DFT results

| Formula | Symmetry | System | Functional | Remark | Result |
|---|---|---|---|---|---|
| clinopyroxene NaInGe2O6 | - | F(i) (q = 0), 40-atom supercell, elemental reference states | LDA | doubtful: it includes the strain energy of another functional's geometry | defect formation enthalpy ΔHf -0.10 eV |
| TiCo3Al2(010) surface | Cmmm, #65 | 12.2 Å slab | r2SCAN | - | density of states within about 0.2 eV of the Fermi energy 0.476 states/eV per atom; DOS spin polarization near EF 16.85 %; largest atomic spin magnetic moment 0.852 μ_B |
| MnRh2Ga(110) surface | Fm-3m, #225 | 4.2 Å slab | PBEsol+SOC | - | largest atomic spin magnetic moment 3.794 μ_B; maximum absolute local orbital moment 0.015 μ_B |
| Ta2Mn3Ni | P63/mmc | - | PBEsol | - | Debye temperature (elastic) 437.1 K |
| Pd2Ga2Cd | P-3m1, #164 | - | r2SCAN | - | density of states within about 0.4 eV of the Fermi energy 0.371 states/eV per atom |
| HgSnS | P-1 | neutral Hg-on-Sn antisite, 36-atom cell | HSE06 | - | calculated energy separation between the highest filled and lowest empty states 0.000 eV |
| BaSrRh6Zn4 | P6/mmm, #191 | - | PET-OMat-S (machine-learned potential) | - | c44 49.92 GPa; highest Gamma-point phonon wavenumber of the calculated cell 266.9 cm⁻¹; mixing enthalpy with respect to P6/mmm SrRh3Zn2 and P6/mmm BaRh3Zn2 3.167 meV per atom; ν_VRH 0.310; longitudinal acoustic velocity (polycrystalline average) 4.514 km/s; polycrystalline transverse sound velocity 2.367 km/s |
| Nb6IrAu | Pm-3, #200 | - | r2SCAN | - | ρ 11.31 g/cc; mean NN distance 2.629 Å; lattice constant a 5.180 Å; mean interatomic distance between niobium and its 14 nearest neighbouring atoms 3.010 Å |